DFT results

| Compound | Space group | Method | Volume [Å³/atom] |
|---|---|---|---|
| Li$_2$CdSb | Fm$\bar{3}$m, No. 225 | r2SCAN | 19.5 |